{"formula": "amorphous SiO2 with 4.1 OH per nm²", "case": "band of the bend of OH bonded to Si (mixed with the motion of the slab's own bonds; Si-O stretch of OH bonded to Si; the 3rd highest in wavenumber of 4 such; one mode per cell) at the reacting site before the step O-H* + SiMe3(NMe2) → O-SiMe2(NMe2)* + CH4, 1.5 nm² cell", "xc": "r2SCAN+rVV10", "remark": "one small patch, and a learned potential made the glass; less sure, as it couples to atoms that were held", "contribution of the assigned motion to the band [%]": 55}